Simulation summary

transition-state theory on r2SCAN+rVV10 gives the reaction Si-O + H2S → Si-SH + H-O of one molecule with one Si-O bond in organosilicate glass (SiCOH) with one methyl group to each Si (modelled as Si22C22O33H66) (at one 1.63 Å bond picked as typical, with the attacked Si bonded to 3 O and 1 C, and the leaving O to 2 Si at an angle of 133° to the bond) (remark: not checked against measurements; the glass is a bond-switching model; may be several orders of magnitude too high; rough, as the saddle's unstable mode wasn't resolved; no tunnelling or back reaction) a log10 of the rate constant in s⁻¹ from the pre-reaction complex at 25 °C of -17.9 and a log₁₀ k$_{eff}$ (effective rate per bond in s⁻¹, equilibrium with 1 bar gas, 25 °C) of -26.2.
ωB97M-V//ωB97X-D3(BJ) predicts that gaseous Cu(dmap)(OOH) (dmap: 1-dimethylamino-2-propoxide) has a ground-state multiplicity of 2.
hybrid DFT (HSE06) predicts that Se on O's site in monoclinic HfO2 in P21/c (threefold O site, neutral, Se relaxed off the site) has a Se self-force constant along the softest principal axis of 8.6 eV/Å², a middle eigenvalue of the on-site force-constant matrix of Se of 12.8 eV/Å² and an on-site spring constant k$_{max}$ of selenium in the direction of greatest stiffness of 33.1 eV/Å².
DFT-LDA predicts that a bilayer of GaSe-type Ga2SSe (S-Ga-Ga-Se from the bottom) on ZrS2 sliding from AbC AccA to AbC BaaB stacking (sites lettered from the bottom, anions in capitals, strained to a common lattice) (remark: not checked against measurements) has a maximum interlayer shear stress for sliding out of AbC AccA stacking of 409 MPa.
RPBE//rev-vdW-DF2 gives the reaction CuI* + Al* → AlI* + Cu* on Al-terminated θ-CuAl2(001) precovered with 15.7 Al per nm² (1.46 nm² cell) (remark: the surface itself rearranges; an adsorbed state may be short-lived; the barrier may be too low, as DFT didn't follow the whole path; DFT didn't follow the whole path) an E$_{a}$ of the reverse step, with the products adsorbed apart as the reference of 0.72 eV.
DFT (r2SCAN) predicts that a Ga atom (bonded to 4 O; to 5 O without the defect; 2.27 Å from the defect) at an O vacancy holding one H (charge +1; as H on metal; the missing O was bonded to 3 Ga; nearest metals Ga at 1.8 Å, Ga at 2.2 Å, Ga at 2.3 Å, Ga at 3.1 Å and Ga at 3.6 Å) in amorphous Ga2O3 (remark: not checked against measurements; a learned potential made the glass; without the cell's charged background, about 0.2 eV higher per unit of positive charge; with the core hole its sign may differ) has an initial-state Ga 1s binding energy relative to the average for gallium in the defect-free film of 0.55 eV and a ΔE$_{B}$(Ga 1s, initial state) with respect to the same site in the defect-free cell of 0.47 eV.
PBEsol on r2SCAN geometries gives Re dissolved in cubic RuSi in Pm$\bar{3}$m, cubic (rich limits set by the pure elements or spontaneous vacancies, ignoring other compounds) (remark: not checked against measurements) a Ru-rich equilibrium activation enthalpy of interstitial diffusion, with its most stable site as the zero of energy of 8.92 eV and a Si-rich equilibrium activation enthalpy of interstitial diffusion, with its most stable site as the zero of energy of 9.84 eV.
harmonic transition-state theory on optB88-vdW//rev-vdW-DF2 predicts that the reaction HCOOH* → COOH* + H* on Ru(0001) precovered with 4.9 C2H5 per nm² (1.02 nm² cell) (remark: the same calculation in rev-vdW-DF2 missed its lab check on clean surfaces' barriers; the layer has a lower arrangement that the search missed; the search may have missed a lower arrangement of the layer; the barrier may be far too high, as the top wasn't joined to the reactant; no saddle, as the path falls straight to the products) has a log₁₀ of the forward rate constant k$_{f}$ (s⁻¹) at 200 °C of 9.6, a log₁₀ of the forward rate constant k$_{f}$ (s⁻¹) at 300 °C of 10.2, a log₁₀ of the forward rate constant k$_{f}$ (s⁻¹) at 400 °C of 10.5 and a lg(k$_{rev}$/s⁻¹) at 300 °C, site-normalised, unit coverages of 4.1.